r2SCAN+rVV10 predicts that an isolated slab of 6 cation layers cleaved from bulk rutile TiO2 (P42/mnm) along the (100) plane (2×2 cell, with 3 HF taken up on each face per 54 Å² cell) (remark: not checked against measurements) has a specific surface energy (mean of both faces, relative to the crystal and free HF at 0 K) of -0.19 J m⁻² and a [E(slab + n HF) − E(bare slab) − n E(HF)]/n of -1.526 eV.
RPBE + transition-state theory with r2SCAN vibrations gives a Mo-site vacancy (VMo) in Mo3Al in Pm-3n (remark: the same calculation in r2SCAN missed its lab check on diffusion in compounds) a log10 of the defect diffusion coefficient in cm²/s at 300 °C of -15.1.
r2SCAN gives BaCu in P6_3/mmc (r2SCAN structure) (remark: without dispersion, so weakly bound layers or chains may lie too far apart) a ballistic conductance per unit area across the (0001) plane of 0.205 ×10¹⁵ S/m², a ballistic conductance per unit area across the (10-10) plane of 0.229 ×10¹⁵ S/m², a ballistic conductance per unit area across the (11-20) plane of 0.227 ×10¹⁵ S/m² and a ballistic conductance per unit area across the (10-11) plane of 0.236 ×10¹⁵ S/m².
r2SCAN gives an O atom (bonded to 2 In, 1 Ga and 1 Zn; 3.39 Å from the defect) at an O vacancy holding one H (charge -1; as H on metal; the missing O was bonded to 1 In, 1 Ga and 1 Zn; nearest metals Zn at 1.6 Å, Ga at 2.1 Å, In at 2.7 Å, In at 3.6 Å and In at 3.7 Å) in reduced-density amorphous InGaZnO4 (ρ = 5.24 g cm⁻³) (remark: not checked against measurements; a learned potential made the glass; metals trap two of the electrons, and in HSE06 such forms are almost never as stable as charge +1; includes a lasting rearrangement of the glass; without the cell's charged background, about 0.2 eV higher per unit of positive charge; with the core hole its sign may differ) an O 1s binding energy shift in the initial-state approximation, relative to the O mean in the pristine film of 0.68 eV and an initial-state oxygen 1s core-electron binding energy minus that of the same atom without the defect of 0.33 eV.
PBEsol predicts that the clean m-HfO2(-111) surface with an adsorbed Au_4 cluster (unreacted with the surface) (remark: the same calculation in r2SCAN+rVV10 missed its lab check; the flat form isn't level) has an energy of the heaped or upright form less the flat-lying form of 0.02 eV.
r2SCAN + Landauer transport predicts that the Σ7 (321) symmetric tilt boundary about [-111] in CsCl-type NiAl with silicon in place of aluminum (3.26 solute atoms per nm²) (remark: this method missed its lab check on pure metals' clean boundaries; may not be converged) has a ΔRA relative to the clean boundary of 0.073 fΩ m², a Sharvin-corrected specific resistance of 0.812 fΩ m², a mean electron reflectivity of 46.0 % and an area-normalized Landauer conductance of 0.5658 ×10¹⁵ S/m².
HSE06 gives C on O's site in HfZrO4 in Pc (polar orthorhombic phase, Hf and Zr in alternate (001) planes, charge -1, spin 1/2, on the O site with 2 Hf and 2 Zr at a mean 2.19 Å, about C1 symmetry, nucleus: C with 2 Hf at 2.14 to 2.23 Å and 2 Zr at 2.19 to 2.21 Å, part of the defect and with the most spin) (remark: this charge is never the stable one) a smallest-magnitude principal value of the ¹³C hyperfine tensor of -28.8 MHz, a ¹³C hyperfine principal value A_2 (intermediate in magnitude) of -29.9 MHz, a largest-magnitude principal component of the carbon-13 HFC tensor of 145 MHz and a core-polarization contribution to the ¹³C isotropic hyperfine coupling constant of -67.9 MHz.
B2GP-PLYP-D3(BJ)//ωB97X-D3(BJ) predicts that the SnH2(OH)⁺ + OH + 2e⁻ channel in electron ionization of gas-phase SnH2(OH)2 (remark: not checked against measurements) has a 0 K thermochemical limit for the reaction of 11.38 eV.
r2SCAN+rVV10 gives a short-circuited SrVO3(001)/ZrO2(001)/SrVO3(001) capacitor with a polar Pca2_1 film and SrO-terminated electrodes (8 cation planes thick, cubic perovskite SrVO3 strained to fit the film, abrupt single-domain model, polarization counted from cubic fluorite, planes counted from the interface that the polarization points away from) (remark: not checked against measurements; the electrode is strained by up to 6.3%) an out-of-plane component of the cation–anion relative polar displacement for cation layer 2 of 0.33 Å, an out-of-plane component of the cation–anion relative polar displacement for cation layer 3 of 0.33 Å, an out-of-plane component of the cation–anion relative polar displacement for cation layer 4 of 0.33 Å, an out-of-plane component of the cation–anion relative polar displacement for cation layer 5 of 0.33 Å, an out-of-plane component of the cation–anion relative polar displacement for cation layer 6 of 0.34 Å and an out-of-plane component of the cation–anion relative polar displacement for cation layer 7 of 0.37 Å.
harmonic transition-state theory on RPBE//rev-vdW-DF2 predicts that cleavage of iodine from surface-bound SiI2N(CH3)2, with SiIN(CH3)2 and I both staying adsorbed, on TaSi2(10-12) terminated by silicon has a log10 of the forward rate coefficient in s⁻¹ at 200 °C of 8.2, a log10 of the forward rate coefficient in s⁻¹ at 300 °C of 8.9 and a log10 of the forward rate coefficient in s⁻¹ at 400 °C of 9.5.
r2SCAN gives Al2O3 (aluminium oxide) in R-3c (corundum-type structure, in shear on (01-12) along [01-1-1], other stresses relaxed) (remark: not checked against measurements) an engineering shear strain at peak shear stress of 24.5 %.
PBE0-D3(BJ)/SMD//B3LYP-D4 with no outer waters gives the aqueous conversion of [Fe(C6H5N3)(H2O)5]³⁺ (octahedral, sextet, ligand bound by 1 ring N, protonated at ring N) to [Fe(C6H5N3)(H2O)6]³⁺ (capped trigonal prismatic, sextet, ligand bound by 1 ring N, protonated at ring N) (balanced by liquid water; ligand, in any protonation state: benzotriazole) (remark: not checked against measurements) a standard Gibbs free energy change at 25 °C of 40.7 kJ mol⁻¹.